Calculated properties

[LAK with a full core hole on r2SCAN geometries] amorphous InGaZnO4, O atom (neighbours Ga at 1.88 Å (which has 5 O), Zn at 2.10 Å (5 O), In at 2.14 Å (5 O), In at 2.35 Å (5 O); 2.62 Å from the defect) at an O vacancy (charge 0; the missing O was bonded to 3 In and 1 Zn; nearest metals Zn at 1.6 Å, In at 2.0 Å, In at 2.3 Å, In at 2.5 Å and Zn at 3.0 Å), 1 eV broadening, energy scale calibrated to ZnO's measured peak (remark: not checked against measurements; a learned potential made the glass): O K-edge absorption cross section at the 1st of 3 peaks = 1.31 Mb, O K-edge XAS peak cross-section (peak 2 of 3) = 0.48 Mb, O K-edge XANES intensity at the top of peak 3 of 3 (as a cross section) = 0.47 Mb